Computed values

alpha-Al2O3 (R-3c), La on Al's site next to Si on Al's site, in its lowest form at each charge | DFT-HSE06 (remark: the pair may not be bound; the supercell may bias an open shell's anisotropy; not checked against measurements) | biaxial strain coefficient of the formation energy ((001) plane, tensile strain positive) in charge state +2, Fermi energy at the valence-band maximum: -319 meV/% | minimum ∂E_form/∂ε over orientations, uniaxial tension along [100] with lateral relaxation, charge state +2, Fermi level at E_v: -144 meV/% | strain coefficient of the formation energy (tension positive) for uniaxial loading along [100] with free lateral relaxation, most positive over orientations, charge +2, Fermi level at E_V: -89 meV/%